protolytic elimination of HCl from TiH₃Cl + H₂ to form TiH₄ in the gas phase by ωB97X-D3(BJ) => reacting Ti-Cl bond length in reactant 1 2.17 Å, Mayer bond order of the first reactant's reacting titanium–chlorine bond 1.12, q(Ti) (Hirshfeld, reactant 1) 0.52 e, second-reactant H-H bond length for the bond that reacts 0.76 Å, second-reactant H–H Mayer bond order for the bond that reacts 1.00